DFT results

H₂HgLaNi (space group P6₃/mmc, No. 194) by r²SCAN → density of H s states at the Fermi level 0.016 per eV per atom of any kind
H₂Li₂Pt (space group Immm, No. 71) by r²SCAN → density of H s states at the Fermi level 0.004 per eV per atom of any kind